DFT results

Compound	Symmetry	System	Functional	Remark	Result
AuPbBi	P3m1	-	WC	-	average DOS within approximately ±0.2 eV of the Fermi level 0.457 states/eV per atom; mean Fermi velocity ⟨v$_F$⟩ 9.532 10⁵ m/s
La$_3$LuBiSb$_3$	Amm2, orthorhombic	-	HSE06 hybrid DFT	-	average DOS within approximately ±0.2 eV of the Fermi level 0.075 states/eV per atom
Pr$_2$Fe$_2$O$_3$Se$_2$	I4/mmm, tetragonal	(001) in-plane biaxial strain of -1.5%	DFT (PBEsol)	doubtful	average DOS within approximately ±0.2 eV of the Fermi level 2.183 states/eV per atom
In2Te	P63/mmc	on the lattice of In2Se	SCAN	-	average DOS within approximately ±0.2 eV of the Fermi level 0.401 states/eV per atom
ScNb$_4$	C2/m, monoclinic	-	GAM	-	average DOS within approximately ±0.2 eV of the Fermi level 1.415 states/eV per atom
CaMgSn2Al	I-4m2	-	optPBE-vdW	-	average DOS within approximately ±0.2 eV of the Fermi level 0.338 states/eV per atom
Ag2CuRu2	I4/mmm	-	HISS	-	average DOS within approximately ±0.2 eV of the Fermi level 0.561 states/eV per atom
La4O3	I4/mmm	+1% biaxial strain in the (001) plane, other dimensions held	optB88-vdW	-	average DOS within approximately ±0.2 eV of the Fermi level 0.748 states/eV per atom
Sc$_3$PtZn$_2$	P-3m1, trigonal	-	DFT-LDA	-	average DOS within approximately ±0.2 eV of the Fermi level 0.704 states/eV per atom
Cr$_2$NbTe$_6$	P-31m, trigonal	-	r2SCAN+rVV10	not the ground state	average DOS within approximately ±0.2 eV of the Fermi level 0.302 states/eV per atom; DOS spin polarization near E$_F$ 44.73 %; largest atomic spin magnetic moment 3.158 Bohr magnetons
FeSi-type CrSi	-	(111) in-plane biaxial strain of +3%	r2SCAN meta-GGA	doubtful: the average over energy may be far from the value at the Fermi level itself, and can even change the other way	average DOS within approximately ±0.2 eV of the Fermi level 1.032 states/eV per atom
Cs$_2$TcF$_6$	P-3m1, trigonal	shear strain of +2.25% between the [1-100] and [0001] directions	DFT (PBEsol)	doubtful: the average over energy may be far from the value at the Fermi level itself, and can even change the other way	average DOS within approximately ±0.2 eV of the Fermi level 1.816 states/eV per atom